Calculated properties

r2SCAN+D3(BJ)-ATM gives In4SiGe3O14 (R-3m, No. 166) a formation energy of -2.02 eV/atom. LDA predicts that HfGaAl (Imma, No. 74) has a formation energy of -0.48 eV/atom. r2SCAN+SOC predicts that GaIn6P2As5 (R3m, No. 160) (remark: doubtful: it includes the strain energy of another functional's geometry) has a formation energy of -0.39 eV/atom. r2SCAN predicts that ZnAl4Si (I41/amd) has a formation energy of 0.13 eV/atom.